Calculated properties

According to r2SCAN meta-GGA, a neutral Se vacancy (site 6 of 7) in W2Re2SSe7 (P1) (24-atom cell, from the pure elements) (remark: doubtful: it includes the strain energy of another functional's geometry) has a ΔE_f of 2.06 eV.

At the AM05 level, a neutral Zr vacancy defect in HfZr2Pt4Sb4 (I-42m) (33-atom supercell, elemental reference states) (remark: doubtful: it includes the strain energy of another functional's geometry) shows a ΔE_f of 4.29 eV.

At the r²SCAN+rVV10 level, a neutral Se vacancy in Pd2SeS3 (Pc) (24-atom cell, from the pure elements) shows a ΔE_f of 2.18 eV.

At the mBEEF level, a neutral Ti vacancy defect in La2Ti2O7 (lanthanum dititanate) (C2/m) (33-atom supercell, elemental reference states) (remark: doubtful: it includes the strain energy of another functional's geometry) shows a ΔE_f of 13.57 eV.